KLi3O4Si (I4/m, No. 87) was studied in r²SCAN, where its electronic permittivity by r2SCAN equals 2.58.
Al8C7Ti (R-3m, No. 166) was studied in HSE, where its volume equals 11.2 Å³/atom.
the (150) Cu4GeSn surface (Cmcm, No. 63) was studied in BEEF-vdW, on RPBE's structures, where its adsorption energy of COOH by BEEF-vdW equals -0.05 eV, its adsorption energy of COOH less that of HCOO by BEEF-vdW equals 0.92 eV and its adsorption energy of HCOO by BEEF-vdW equals -0.97 eV.
Within r²SCAN, Si2V (Fddd, No. 70) is found to have a mean energy of a set of vacancies of 1.70 eV.
AlPd5Zn2 (Pbam, No. 55) was studied in r²SCAN, where its elongation of the equilibrium shape equals 1.01, its flatness of the equilibrium shape equals 1.038, its share of the equilibrium shape on its main form of face equals 24 %, its mean surface energy of the equilibrium shape equals 1.57 J/m², its formation energy of a 5 nm particle equals -0.473 eV per atom and its sphericity of the equilibrium shape equals 0.95.
Ca3O7V2 (Cmc2_1, No. 36) was studied in r2SCAN+U, where its density equals 4.00 g/cm³.
Within r²SCAN, the (111) BiPbTl2 surface (P4mm, No. 99) is found to have a surface energy of 0.32 J/m2.
Within r²SCAN, Bi2SiTi4 (I4/mcm, No. 140) is found to have an energy of formation of -0.51 eV/atom.
Within r²SCAN, Fe4GaMn (P-1, No. 2) is found to have a net moment of 2.31 μB/atom.
Within r²SCAN, the (101) Cu2PSe4 surface (I-42m, No. 121) is found to have an adsorption energy of H by r2SCAN of -0.089 eV.
Ge2Y (Cmcm, No. 63) was studied in r²SCAN, where its shear modulus equals 50 GPa and its Young's modulus equals 124 GPa.
A B dopant on a N site in CHf2N4 (P-3m1, No. 164) was studied in the study of a defect (r2SCAN, along one configuration coordinate), where its width of the defect's emission band at half its height, at 300 K equals 0.59 eV and its defect's Huang-Rhys factor equals 9.6.
Within r2SCAN+rVV10, PbS2Sn (P2_1/m, No. 11) is found to have an energy of formation of -0.58 eV/atom.
Within r²SCAN, the (10-11) AlOTi2 surface (P6_3/mmc, No. 194) is found to have a surface energy of 1.70 J/m2.
Within HSE06 with spin-orbit coupling where it matters, at 300 K, beta-N4Si3 (P6_3/m, No. 176) is found to have a density-of-states mass of the electrons in HSE06 of 0.73 mₑ.
InMn3Pt12 (P4/mmm, No. 123) was studied in r²SCAN, where its density equals 17.83 g/cm³, its energy above competing phases equals 3 meV/atom, its cohesive energy equals 5.51 eV/atom and its states at Fermi level equals 0.75 per eV per atom.